First-principles data

Calculations on CuRuScZn (Pmmm, No. 47) with r²SCAN yield a bulk modulus B of 143 GPa. Calculations on BaZnAl3 (I4mm) with r²SCAN yield a bulk modulus B of 55 GPa.